Computed values

When monoclinic Rb3BAs2 [C2/c, no. 15] (under +1.8% shear between [001] and [010]) is calculated with DFT (r2SCAN), the low-frequency dielectric constant is 8.3.